First-principles data

| Crystal | Symmetry | Method | Result |
|---|---|---|---|
| BaMg5Al2 | Immm | r2SCAN | lightness (L*) 86; colour parameter a* -2; b* -1; CIELAB chroma C* 2 |
| RbCu2ICl2 | P21/m | r²SCAN+rVV10 | shortest Cu–Cl bond length 2.36 Å; shortest Cu–I bond length 2.65 Å; shortest Rb–Cl bond length 3.24 Å |
| Sc₂HfAl₆ | P6/mmm | r2SCAN | volume per atom 18 Å³ per atom |
| Ca₃CoMnO₆ | C2/c | r²SCAN+U | average Bader charge of Ca 1.58 e; average Bader charge of Co 1.29 e; average Bader charge of Mn 1.94 e; average Bader charge of O -1.33 e |